DFT results

ωB97M-V/SMD//B3LYP-D4 with no outer waters run on aqueous [PdBr(H2O)3]⁺, square planar, singlet finished: Pd IAO atomic charge = 0.92 e, IAO charge on the Br ligand = -0.51 e, mean net charge per inner-sphere water molecule in the intrinsic atomic orbital basis = 0.20 e, partial charge on the most positive H atom from intrinsic atomic orbital analysis = 0.454 e